Crystal, Symmetry, System, Method, Electronic density of states near the Fermi level (within about 0.4 eV) [states/eV per atom]
Ti3AsSe3, P63/m, -, DFT-LDA, 0.692
TaSi2, P3212, "Bi substituting for Si, 1 in 18", r²SCAN, 0.284
B2 IrAl, Pm-3m, "Ga substituting for Ir, 1 in 16", MS-B86bl, 0.311
VNi, Pnma, -, OFR2, 1.021